With vdW-DF2, we obtain for Ag2GeTe3 (space group Cm) a calculated bandgap of 0.00 eV. As measured, Ag2GeTe3 (phase not stated) has a band gap of 0.25 eV (existence of the compound disputed).